Computed values

Crystal & Space group & Method & Theoretical minimum direct band gap (G0W0+SOC) [eV] & Theoretical direct QP gap minus fundamental QP gap (G_0W_0, SOC included) [eV] \\
\hline
ScWO3F3 & R3 & G₀W₀@r2SCAN (with r2SCAN's spin-orbit coupling added) & 6.51 & 0.03 \\